Calculated properties

* Ni4PdTi in No. 216, [001] axis strained uniaxially by +1.2%: vdW-DF2 volume 13.3 Å³/atom
* Y6As2SbBi3 in No. 12, under an applied pressure of 1 GPa: vdW-DF2 average DOS within approximately ±0.4 eV of the Fermi level 0.158 states/eV per atom
* SrAsH in R3m, +1.5% biaxial strain in the (0001) plane: r2SCAN+rVV10 optical absorption threshold at 10 per micron 2.187 eV, reflectivity R(λ = 589 nm) 29.32 %, real refractive index (589 nm) 3.333, k (589 nm) 0.296, real refractive index (193 nm) 1.808, k (193 nm) 1.871
* GaAuNb in No. 187, using the ZrAuGa cell parameters: DFT (PBEsol) single-crystal elastic constant C33 106.5 GPa, single-crystal elastic constant C44 56.82 GPa, isotropic Poisson ratio (VRH) 0.303, isotropic aggregate VP 3.964 km/s, polycrystalline transverse sound velocity 2.106 km/s, elastic-constant Debye temperature TD 267.1 K
* Al2CuPSe2 in No. 119: WC (remark: doubtful: it includes the strain energy of another functional's geometry) formation energy from the elements -0.59 eV per atom
* C28H30O2S2 in No. 2, under an applied pressure of 2 GPa: PET-MAD-S 1.6+D3(BJ) (machine-learned potential) (remark: without LO-TO splitting) highest optical phonon frequency at Γ 3199 cm⁻¹
* V3As2 in No. 83, under biaxial strain of -4.5% in the (110) plane, other dimensions fixed: CHGNet 0.3.0 (machine-learned potential) strain-induced change in total energy 46.91 meV per atom, avg. in-plane stress (+ = tension) -14.22 GPa
* Sr2PtNiO6 in R-3: DFT (PBEsol) formation energy from the elements -1.57 eV per atom
* Pt3Cu3Rh2 in No. 21, using the Rh2Ir3Pt3 cell parameters: r2SCAN meta-GGA average DOS within approximately ±0.2 eV of the Fermi level 1.229 states/eV per atom
* Hf5S2Se6Te2 in No. 156, under biaxial strain of +2.4% in the (0001) plane, other dimensions fixed: v2-sregTM average DOS within approximately ±0.4 eV of the Fermi level 0.184 states/eV per atom
* Co3CaSiGe3O12 in No. 148: DFT (PBEsol) lowest ω_opt(Γ) (< 0 if imaginary) 121.7 cm⁻¹
* Hf2CuCeN4 in No. 63: PBEsol+SOC average DOS within approximately ±0.4 eV of the Fermi level 0.882 states/eV per atom, maximum site-projected spin moment 0.324 μ_B, largest absolute orbital contribution to an atom's magnetic moment 0.348 μ_B
* Co2Ru3Mo in No. 187: r2SCAN meta-GGA net magnetization 0.65 Bohr magnetons per atom
* MoFe2B4 in Immm, -1% biaxial strain in the (001) plane: r2SCAN meta-GGA net magnetization 0.33 Bohr magnetons per atom
* Al2GaAs3 in No. 156, using the GaAl2P3 cell parameters: DFT (PBEsol) effective mass of electrons 0.30 m_0
* Pd2La3O7 in No. 139: r2SCAN+rVV10 formation energy from the elements -2.42 eV per atom
* Pt2LaSrP2 in No. 164, (0001) biaxial strain, ε = -2%: HSEsol calculated bandgap 0.00 eV
* COSe in No. 160, under biaxial strain of +4.5% in the (10-10) plane, other dimensions fixed: rVV10 (remark: without LO-TO splitting) highest optical phonon frequency at Γ 1916 cm⁻¹
* CoY3Te in No. 11: MACE-MPA-0 (machine-learned potential) bulk modulus K 57 GPa
* GaPt4Sc5 in No. 123: r2SCAN meta-GGA volume 18.0 Å³/atom
* Al3Ni2Mn in No. 123: DFT (PBEsol) formation energy from the elements -0.54 eV per atom
* C14 Os2Y, (0001) biaxial strain, ε = +3.6%: r2SCAN meta-GGA lattice constant a 5.462 angstrom, lattice constant c 8.514 angstrom, theoretical density 14.17 g cm⁻³, average nearest-neighbour interatomic distance 2.782 angstrom, minimum first-shell coordination distance d_min of Y 3.084 angstrom, largest Y–ligand distance in the first coordination shell 3.348 angstrom [observed: unstrained Os2Y (MgZn2 type (C14), P63/mmc): a = 5.307, c = 8.786 Å]
* C2H8ClNOPb in No. 2: r2SCAN+D3(BJ) theoretical density 2.859 g cm⁻³, average nearest-neighbour interatomic distance 1.276 angstrom, lattice constant a 5.107 angstrom, lattice constant c 12.16 angstrom, mean bond length between the Pb site and its 2 nearest neighbours 2.037 angstrom
* Nb2CoNiSi2 in R-3m: r2SCAN+rVV10 average DOS within approximately ±0.2 eV of the Fermi level 0.760 states/eV per atom
* Mg4CsSbAs2 in No. 123, (100) biaxial strain, ε = +1%: HSE06 hybrid DFT lattice constant c 11.27 angstrom, theoretical density 3.534 g cm⁻³, average nearest-neighbour interatomic distance 2.853 angstrom, minimum first-shell coordination distance d_min of Mg 2.632 angstrom, largest Mg–ligand distance in the first coordination shell 3.235 angstrom, out-of-plane strain normal to (100) -0.273 %
* La4Ac2O8IBr in No. 139: HSE06 hybrid DFT calculated lowest direct band-gap energy E_dir 4.085 eV
* PdOsSc2 in No. 123: PBEsol+DMFT maximum PM-phase persistent d-shell moment 0.000 μ_B, largest instantaneous d-shell magnetic moment 0.728 μ_B, ratio of the quasiparticle effective mass to the band mass 1.004
* Zn2GaAl in Pmma: DFT (PBEsol) volume 15.4 Å³/atom
* InCo2Y2 in No. 71: r2SCAN meta-GGA calculated bandgap 0.00 eV
* PdPtFe6 in No. 225, [001] axis strained uniaxially by +1.5%: MS2 volume 12.8 Å³/atom
* C2H6Se6 in P21/c: rVV10 volume 18.4 Å³/atom
* KAg2SbCl6 in R3: WC calculated bandgap 2.78 eV